ordered Ta$_{0.5}$Nb$_{0.5}$O$_2$ (Cmmm)
functional: SevenNet-l3i5 (machine-learned potential)
formation energy: -2.51 eV/atom

CsPbCl$_3$ (cesium lead chloride) (Amm2)
functional: r2SCAN meta-GGA
remark: doubtful: it includes the strain energy of another functional's geometry
formation energy: -1.78 eV/atom

ordered Hf$_{0.25}$Zr$_{0.75}$Se$_2$ (P-43m)
functional: GGA-PBEsol
formation energy: -1.10 eV/atom

Ta-Ru compound TaRu (P4/mmm), Cmmm starting structure
functional: rev-vdW-DF2
remark: doubtful: it includes the strain energy of another functional's geometry
formation energy: -0.32 eV/atom

LuZnAlC$_2$ (lutetium zinc aluminum carbide) (P-4m2)
functional: PET-OMAD-S (machine-learned potential)
formation energy: 0.11 eV/atom

HfZrAlN3 (P3m1)
functional: GGA-PBEsol
formation energy: -1.65 eV/atom

Ca3ZnO4 (P4/mmm)
functional: r2SCAN+rVV10
formation energy: -2.80 eV/atom

Si$_{15}$C (Amm2)
functional: SevenNet-0 (machine-learned potential)
formation energy: 0.10 eV/atom

Sr$_2$AgO$_6$I (Fm-3m)
functional: GGA-PBE
formation energy: -1.31 eV/atom

TaNbC (P3m1)
functional: GGA-PBEsol
formation energy: -0.61 eV/atom

TiSn$_3$S$_4$Te$_4$ (C2/m)
functional: optB88-vdW
formation energy: -0.51 eV/atom

CsTaS3 (P63mc)
functional: SevenNet-0 (machine-learned potential)
formation energy: -1.15 eV/atom

CuAu-ordered Ga$_{0.5}$Al$_{0.5}$N
functional: r2SCAN meta-GGA
remark: doubtful: it includes the strain energy of another functional's geometry
formation energy: -1.09 eV/atom

Sr$_2$IrVO$_6$ (strontium iridium vanadium oxide) (I4/m)
functional: DFT-LDA
remark: doubtful: it includes the strain energy of another functional's geometry
formation energy: -2.59 eV/atom

Ba$_2$ZrHfO$_6$ (barium zirconium hafnium oxide) (Fm-3m)
functional: GGA-PBEsol
formation energy: -3.47 eV/atom

TiSiO4 (P2)
functional: PW91
remark: doubtful: it includes the strain energy of another functional's geometry
formation energy: -2.89 eV/atom